Simulation summary

[r²SCAN] V (Im-3m), N migration by the interstitial mechanism (remark: this method missed its lab check on diffusivities; run without spin, though r2SCAN would give the crystal moments): 3D migration energy barrier Em without zero-point correction = 1.49 eV, ZPE-corrected migration barrier for 3D diffusion = 1.46 eV
[r²SCAN+rVV10] a shorted capacitor of polar (Pca21) Hf0.5Zr0.5O2 (001) between Mo(110) electrodes, 8 cation planes thick, ordered alloy, bcc Mo strained to fit the film, abrupt single-domain model, polarization counted from cubic fluorite, with 1/2 N added for each outermost cation at its top interface, polarized toward the top interface, planes counted from the interface that the polarization points away from (remark: not checked against measurements): mean net Bader charge on the cations of cation layer 1 = 2.45 e, mean net Bader charge on the cations of cation layer 2 = 2.67 e, mean net Bader charge on the cations of cation layer 3 = 2.67 e, mean net Bader charge on the cations of cation layer 4 = 2.67 e, mean net Bader charge on the cations of cation layer 5 = 2.67 e, mean net Bader charge on the cations of cation layer 6 = 2.67 e